DFT results

Task: estimate the PET-OMat-S (machine-learned potential) result for WAl2NbCo8 (P3m1).
Answer: formation energy per atom -0.16 eV per atom

Q: What does GGA-PBEsol give for Fe4CdB4Pb (Cmmm) (remark: doubtful: it includes the strain energy of another functional's geometry)?
A: The formation energy per atom is -0.04 eV per atom.

Q: What does GGA-PBEsol give for In3Al2GaSb3As3 (Cm)?
A: The formation energy per atom is -0.12 eV per atom.

Task: estimate the r²SCAN result for a sheet of PbSnSe2Te (remark: doubtful: it includes the strain energy of another functional's geometry).
Answer: formation energy per atom -0.31 eV per atom

Q: What does GGA-PBEsol give for a 2D slab of ZrSSe?
A: The formation energy per atom is -1.45 eV per atom.

Task: estimate the PET-OMat-S (machine-learned potential) result for Cr2HfZrN4 (P2/m).
Answer: formation energy per atom -1.12 eV per atom

Task: estimate the GGA-PBEsol result for CaMgO4 (P21/c).
Answer: formation energy per atom -1.86 eV per atom

Q: What does GGA-PBE give for NiW2 (Fm-3m)?
A: The formation energy per atom is 0.78 eV per atom.

Q: What does MACE-MPA-0 (machine-learned potential) give for ZnS2O5 (Pbcn) (remark: doubtful: it relaxed to a cell whose proportions differ from the given one's by over 8%)?
A: The formation energy per atom is -1.32 eV per atom.

Task: estimate the GGA-PBE result for NaTaSeS (P-6m2) (remark: doubtful: it includes the strain energy of another functional's geometry).
Answer: formation energy per atom -1.04 eV per atom

Q: What does PW91 give for MnCoNi6 (P4/mmm) (remark: doubtful: it includes the strain energy of another functional's geometry)?
A: The formation energy per atom is -0.03 eV per atom.

Q: What does GGA-PBE give for Cd2MnS2Se (P3m1) (remark: not the ground state)?
A: The formation energy per atom is -0.57 eV per atom.